V₄AuC₂S (space group #187); HSE; density of states within about 0.4 eV of the Fermi level 0.459 states/eV per atom
Ti-Co-Al compound TiCoAl₂ (space group #123), V_{Al}⁰ defect, supercell of 32 atoms; GGA-PBEsol; density of states within about 0.4 eV of the Fermi level 0.831 states/eV per atom
Ti₈C₄N (space group #166), Mo_{Ti} defect (4-fold site), substitution level 1/16; HSE; density of states within about 0.4 eV of the Fermi level 0.350 states/eV per atom
barium iron niobium oxide (Ba₃FeNb₂O₉) (space group #164), Ti_{Nb} defect, substitution level 1/6; HSE; density of states within about 0.4 eV of the Fermi level 0.080 states/eV per atom; spin polarisation near the Fermi level -100 %; net spin moment of the cell 13 μB; largest spin moment on one atom 3.869 μB